First-principles data

Crystal	Space group	Case	Functional	Remark	Result
VS2	P42/mnm	[001], [110] shear strain component = +2.25%	r²SCAN	-	density of states N(E) averaged over approximately E_F ± 0.2 eV 0.828 states/eV per atom; strain energy E_s 1.985 meV per atom; shear component of the stress tensor 1.658 GPa
MoInO2	R-3m	-	r²SCAN	-	density of states N(E) averaged over approximately E_F ± 0.2 eV 0.440 states/eV per atom; ⟨v_F⟩ 5.882 10⁵ m/s
PdPt4	C2/m	+0.5% [010] uniaxial strain	r²SCAN	-	density of states N(E) averaged over approximately E_F ± 0.2 eV 1.795 states/eV per atom; strain energy E_s 0.220 meV per atom; uniaxial tensile stress (negative in compression) 0.735 GPa
Co2SbO6	P-31m	-	r2SCAN+rVV10	-	density of states N(E) averaged over approximately E_F ± 0.2 eV 0.467 states/eV per atom; spin polarization near the Fermi level -95.58 %; max. atomic spin moment m_s 0.300 Bohr magnetons
Y3C	R-3m	-	rVV10	-	density of states N(E) averaged over approximately E_F ± 0.2 eV 1.157 states/eV per atom; ⟨v_F⟩ 1.824 10⁵ m/s
BaPdS2O	Cmcm	-	r²SCAN	-	density of states N(E) averaged over approximately E_F ± 0.2 eV 0.443 states/eV per atom
In2Se	Fmm2	at 3 GPa	r²SCAN	doubtful: it relaxed to a cell whose proportions differ from the given one's by over 8%	density of states N(E) averaged over approximately E_F ± 0.2 eV 0.341 states/eV per atom; ⟨v_F⟩ 7.533 10⁵ m/s
CrSi	Pm-3m	-	r²SCAN	-	density of states N(E) averaged over approximately E_F ± 0.2 eV 0.630 states/eV per atom; ⟨v_F⟩ 3.557 10⁵ m/s; spin polarization near the Fermi level -76.84 %; max. atomic spin moment m_s 1.901 Bohr magnetons